* GaAs (F-43m), Te substituting for As at the As core of an intrinsic (vacancy-type) Frank partial, partial with b = 1/3⟨111⟩ bounding a (111) stacking fault, ξ ∥ ⟨110⟩, lowest-energy core of those found, 1 defect per 16.0 Å of line length: r²SCAN shortest interatomic distance from Te in the bulk crystal (charge state +1) 2.68 angstrom, Lowdin charge of Te, bulk defect in charge state +1 0.30 e
* AlSb (F-43m), substitutional Te on the Sb site at the Sb-core 90° Shockley partial, Burgers vector 1/6⟨112⟩, line along ⟨110⟩, glide plane (111), core structure: glide set, with the double-period reconstruction, one defect per 17.5 Å of line: r²SCAN shortest interatomic distance to Te at the core in charge state -2 2.65 angstrom, q_Löwdin(Te) at the dislocation core, defect charge q = -2 0.02 e, Hirshfeld moment on the Te atom at the dislocation core (q = -2) 0.02 Bohr magnetons, distance of the lowest-energy site from the dislocation core centre, charge state -2 0.9 angstrom, percentage excess in Voronoi volume, in the pristine core, at its preferred site in charge state -2 5.4 %